Computed values

With r2SCAN, we obtain for KPbLaF6 (space group #44) a volume of 17 Å³ per atom. Calculations on the (10-14) face of Th2CN (space group #166) with r2SCAN yield a surface energy σ of 1.0 J/m^2. Calculations on RaSeS (space group #12) with r2SCAN+rVV10 yield a formation energy of -1.6 eV/atom. With r2SCAN, we obtain for Sr2MnRhSi2 (space group #115) a largest site-resolved magnetic moment of 3.02 μ_B, a magnetic polarization J of 0.22 T, an absolute value of the spin polarization at EF of 21 % and an E(lowest non-FM order) − E(FM) of 8.3 meV per magnetic atom.